- rhombohedral Th3AsN3 in R3m: HSE ΔEf -1.71 eV per atom